Calculated properties

NaSr3RuO6 [#167] was studied in DFT (r2SCAN), where its modulus of the strontium nuclear quadrupole coupling e²Qq/h equals 46.5 MHz, its highest ν_NQR(Sr) equals 7.69 MHz, its principal EFG component Vzz at the Ru site equals -0.061 ×10²¹ V/m², its asymmetry parameter of the electric field gradient at Ru equals 0.00, its modulus of the ruthenium nuclear quadrupole coupling e²Qq/h equals 0.674 MHz and its highest ν_NQR(Ru) equals 0.202 MHz.
GdScSb [#129] was studied in r²SCAN+rVV10, where its modulus of the scandium nuclear quadrupole coupling e²Qq/h equals 0.479 MHz, its highest ν_NQR(Sc) equals 0.101 MHz, its principal EFG component Vzz at the Sb site equals 3.70 ×10²¹ V/m², its asymmetry parameter of the electric field gradient at Sb equals 0.00, its modulus of the antimony nuclear quadrupole coupling e²Qq/h equals 48.6 MHz and its highest ν_NQR(Sb) equals 14.6 MHz.
KCdZn2(BO3)2F [#163] was studied in DFT (r2SCAN), where its modulus of the boron nuclear quadrupole coupling e²Qq/h equals 2.56 MHz, its highest ν_NQR(B) equals 1.28 MHz, its principal EFG component Vzz at the O site equals 5.80 ×10²¹ V/m², its asymmetry parameter of the electric field gradient at O equals 0.85, its modulus of the oxygen nuclear quadrupole coupling e²Qq/h equals 3.59 MHz and its highest ν_NQR(O) equals 0.973 MHz.
CaZnSb2 [#62] was studied in r²SCAN+rVV10, where its modulus of the zinc nuclear quadrupole coupling e²Qq/h equals 3.82 MHz and its highest ν_NQR(Zn) equals 1.14 MHz.
Within DFT (r2SCAN), VN [#109] is found to have a modulus of the nitrogen nuclear quadrupole coupling e²Qq/h of 0.341 MHz and a highest ν_NQR(N) of 0.289 MHz.
Sc2MgAu4Ga [#166] was studied in DFT (r2SCAN), where its modulus of the magnesium nuclear quadrupole coupling e²Qq/h equals 1.38 MHz, its highest ν_NQR(Mg) equals 0.415 MHz, its principal EFG component Vzz at the Ga site equals 0.74 ×10²¹ V/m², its asymmetry parameter of the electric field gradient at Ga equals 0.00, its modulus of the gallium nuclear quadrupole coupling e²Qq/h equals 3.07 MHz and its highest ν_NQR(Ga) equals 1.54 MHz.
CsV2O4(IO3)3 [#46] was studied in DFT (r2SCAN), where its modulus of the vanadium nuclear quadrupole coupling e²Qq/h equals 8.93 MHz and its highest ν_NQR(V) equals 1.74 MHz.
Within r²SCAN+rVV10, Fr2In2As2O [#12] is found to have a modulus of the oxygen nuclear quadrupole coupling e²Qq/h of 6.87 MHz and a highest ν_NQR(O) of 2.06 MHz.
Within r²SCAN+rVV10, Zn2(O2)F4 [#12] is found to have a modulus of the oxygen nuclear quadrupole coupling e²Qq/h of 8.83 MHz and a highest ν_NQR(O) of 2.65 MHz.
Within DFT (r2SCAN), SrGaO2Cl [#12] is found to have a modulus of the gallium nuclear quadrupole coupling e²Qq/h of 36.5 MHz, a highest ν_NQR(Ga) of 18.2 MHz, a principal EFG component Vzz at the Cl site of 1.14 ×10²¹ V/m², an asymmetry parameter of the electric field gradient at Cl of 0.85, a modulus of the chlorine nuclear quadrupole coupling e²Qq/h of 2.26 MHz and a highest ν_NQR(Cl) of 1.26 MHz.
Within r²SCAN+U, AgFeGe2O6 [#15] is found to have a modulus of the germanium nuclear quadrupole coupling e²Qq/h of 31.6 MHz and a highest ν_NQR(Ge) of 5.19 MHz.
MgCoNi14 [#38] was studied in DFT (r2SCAN), where its modulus of the cobalt nuclear quadrupole coupling e²Qq/h equals 33.2 MHz and its highest ν_NQR(Co) equals 6.99 MHz.
Within DFT (r2SCAN), Ba2Pd4GaSb3 [#115] is found to have a modulus of the gallium nuclear quadrupole coupling e²Qq/h of 9.13 MHz and a highest ν_NQR(Ga) of 4.57 MHz.
Within r²SCAN+rVV10, K2LiLuAs2 [#72] is found to have a modulus of the lithium nuclear quadrupole coupling e²Qq/h of 0.080 MHz, a highest ν_NQR(Li) of 0.041 MHz, a principal EFG component Vzz at the Lu site of 13.7 ×10²¹ V/m², an asymmetry parameter of the electric field gradient at Lu of 0.75, a modulus of the lutetium nuclear quadrupole coupling e²Qq/h of 1158 MHz and a highest ν_NQR(Lu) of 233 MHz.
Within r²SCAN+rVV10, Cs3RbAu6S5 [#157] is found to have a modulus of the rubidium nuclear quadrupole coupling e²Qq/h of 12.6 MHz and a highest ν_NQR(Rb) of 6.30 MHz.
LaCuSe2 [P3m1] was studied in r²SCAN+rVV10, where its modulus of the copper nuclear quadrupole coupling e²Qq/h equals 5.28 MHz and its highest ν_NQR(Cu) equals 2.64 MHz.
Within DFT (r2SCAN), LiCuO [#139] is found to have a modulus of the copper nuclear quadrupole coupling e²Qq/h of 42.7 MHz, a highest ν_NQR(Cu) of 21.4 MHz, a principal EFG component Vzz at the O site of -5.90 ×10²¹ V/m², an asymmetry parameter of the electric field gradient at O of 0.00, a modulus of the oxygen nuclear quadrupole coupling e²Qq/h of 3.65 MHz and a highest ν_NQR(O) of 1.10 MHz.
Na2SrI2Br2 [#12] was studied in r²SCAN+rVV10, where its modulus of the strontium nuclear quadrupole coupling e²Qq/h equals 22.7 MHz, its highest ν_NQR(Sr) equals 3.72 MHz, its principal EFG component Vzz at the I site equals 11.6 ×10²¹ V/m², its asymmetry parameter of the electric field gradient at I equals 0.15, its modulus of the iodine nuclear quadrupole coupling e²Qq/h equals 192 MHz and its highest ν_NQR(I) equals 57.4 MHz.
Na2BaFeV2O8 [C2/m] was studied in r²SCAN+U, where its modulus of the barium nuclear quadrupole coupling e²Qq/h equals 105 MHz, its highest ν_NQR(Ba) equals 52.8 MHz, its principal EFG component Vzz at the Fe site equals 18.4 ×10²¹ V/m², its asymmetry parameter of the electric field gradient at Fe equals 0.06, its principal EFG component Vzz at the V site equals -2.31 ×10²¹ V/m² and its asymmetry parameter of the electric field gradient at V equals 0.14.
EuCuTeF [P4/nmm] was studied in DFT (r2SCAN), where its modulus of the copper nuclear quadrupole coupling e²Qq/h equals 2.62 MHz, its highest ν_NQR(Cu) equals 1.31 MHz, its principal EFG component Vzz at the Te site equals 2.69 ×10²¹ V/m², its asymmetry parameter of the electric field gradient at Te equals 0.00, its principal EFG component Vzz at the F site equals -0.064 ×10²¹ V/m² and its asymmetry parameter of the electric field gradient at F equals 0.00.
LiCa3OsO6 [#167] was studied in DFT (r2SCAN), where its modulus of the calcium nuclear quadrupole coupling e²Qq/h equals 1.42 MHz, its highest ν_NQR(Ca) equals 0.304 MHz, its principal EFG component Vzz at the O site equals 5.04 ×10²¹ V/m², its asymmetry parameter of the electric field gradient at O equals 0.10, its modulus of the oxygen nuclear quadrupole coupling e²Qq/h equals 3.12 MHz and its highest ν_NQR(O) equals 0.933 MHz.
Within DFT (r2SCAN), La2Ni3Rh [R-3m] is found to have a modulus of the nickel nuclear quadrupole coupling e²Qq/h of 12.9 MHz, a highest ν_NQR(Ni) of 7.44 MHz, a principal EFG component Vzz at the Rh site of -12.6 ×10²¹ V/m² and an asymmetry parameter of the electric field gradient at Rh of 0.00.
Within DFT (r2SCAN), Sr2IrAl3 [P63/mmc] is found to have a modulus of the aluminum nuclear quadrupole coupling e²Qq/h of 9.78 MHz and a highest ν_NQR(Al) of 2.86 MHz.
Ba3Bi2RuO9 [#165] was studied in DFT (r2SCAN), where its modulus of the ruthenium nuclear quadrupole coupling e²Qq/h equals 11.9 MHz and its highest ν_NQR(Ru) equals 3.56 MHz.
Within DFT (r2SCAN), TiPd8Sb2 [#12] is found to have a modulus of the antimony nuclear quadrupole coupling e²Qq/h of 96.1 MHz and a highest ν_NQR(Sb) of 27.7 MHz.
Within DFT (r2SCAN), kalsilite (KAlSiO4) [#173] is found to have a modulus of the aluminum nuclear quadrupole coupling e²Qq/h of 1.41 MHz, a highest ν_NQR(Al) of 0.422 MHz, a principal EFG component Vzz at the Si site of 0.40 ×10²¹ V/m² and an asymmetry parameter of the electric field gradient at Si of 0.00.
Ni3InSnSe2 [#166] was studied in DFT (r2SCAN), where its modulus of the indium nuclear quadrupole coupling e²Qq/h equals 392 MHz, its highest ν_NQR(In) equals 65.3 MHz, its principal EFG component Vzz at the Sn site equals 36.5 ×10²¹ V/m², its asymmetry parameter of the electric field gradient at Sn equals 0.00, its principal EFG component Vzz at the Se site equals -0.46 ×10²¹ V/m² and its asymmetry parameter of the electric field gradient at Se equals 0.00.
Within DFT (r2SCAN), EuPdSbO6 [#163] is found to have a modulus of the oxygen nuclear quadrupole coupling e²Qq/h of 7.29 MHz and a highest ν_NQR(O) of 2.04 MHz.
RbInCl2F2 [#123] was studied in r²SCAN+rVV10, where its modulus of the indium nuclear quadrupole coupling e²Qq/h equals 57.4 MHz, its highest ν_NQR(In) equals 9.57 MHz, its principal EFG component Vzz at the Cl site equals 10.8 ×10²¹ V/m², its asymmetry parameter of the electric field gradient at Cl equals 0.00, its modulus of the chlorine nuclear quadrupole coupling e²Qq/h equals 21.4 MHz and its highest ν_NQR(Cl) equals 10.7 MHz.
K2CuHCl6 [#14] was studied in r²SCAN+rVV10, where its modulus of the copper nuclear quadrupole coupling e²Qq/h equals 61.8 MHz, its highest ν_NQR(Cu) equals 30.9 MHz, its principal EFG component Vzz at the H site equals 0.43 ×10²¹ V/m², its asymmetry parameter of the electric field gradient at H equals 0.02, its modulus of the hydrogen nuclear quadrupole coupling e²Qq/h equals 0.030 MHz and its highest ν_NQR(H) equals 0.023 MHz.
Within r²SCAN+rVV10, Ba2Sr3Sb3 [#193] is found to have a modulus of the strontium nuclear quadrupole coupling e²Qq/h of 45.6 MHz, a highest ν_NQR(Sr) of 7.45 MHz, a principal EFG component Vzz at the Sb site of -6.07 ×10²¹ V/m², an asymmetry parameter of the electric field gradient at Sb of 0.99, a modulus of the antimony nuclear quadrupole coupling e²Qq/h of 79.7 MHz and a highest ν_NQR(Sb) of 21.1 MHz.
Ti3NbCo [C2/m] was studied in DFT (r2SCAN), where its modulus of the cobalt nuclear quadrupole coupling e²Qq/h equals 14.2 MHz and its highest ν_NQR(Co) equals 2.72 MHz.